Computed values

At the r2SCAN meta-GGA level, GaCo$_{5}$Mg$_{2}$B$_{2}$ (space group P4/mbm) shows a mean atomic volume of 10.5 Å³/atom.
At the r2SCAN+rVV10 level, NdSb2 (space group Cmce) shows a mean atomic volume of 29.3 Å³/atom.
At the r2SCAN+U level, Fr$_{2}$Np$_{3}$O$_{14}$Te$_{2}$ (space group P$\bar{1}$) shows a mean atomic volume of 20.1 Å³/atom.
At the r2SCAN meta-GGA level, In$_{2}$Mg$_{7}$Ba$_{3}$ (space group P2/m) shows a mean atomic volume of 33.0 Å³/atom.
At the r2SCAN meta-GGA level, Pd$_{2}$Ca$_{3}$As$_{4}$ (space group C2/m) shows a mean atomic volume of 21.6 Å³/atom.
According to r2SCAN meta-GGA, BiRuSb (space group P2$_{1}$/c) has a mean atomic volume of 22.8 Å³/atom.
At the r2SCAN meta-GGA level, Li6NIBr2 (space group C2/m) shows a mean atomic volume of 19.9 Å³/atom.
At the r2SCAN meta-GGA level, In$_{2}$Nb (space group P4/mmm) shows a mean atomic volume of 21.6 Å³/atom.